First-principles data

When Bi2VSbO8 (I-4, No. 82) is calculated with optB88-vdW (remark: doubtful: it includes the strain energy of another functional's geometry), the mixing enthalpy with respect to I41/a BiVO4 and I41/a BiSbO4 is 14.21 meV atom⁻¹.